crystal & space group & theory & average distance d$_{avg}$ from Pd to the 12 nearest atoms [Å] & average distance d$_{avg}$ from Ag to the 12 nearest atoms [Å] \\
\hline
NiPdAg$_3$ & P2/m, No. 10 & DFT (PBEsol) & 2.798 & 2.773 \\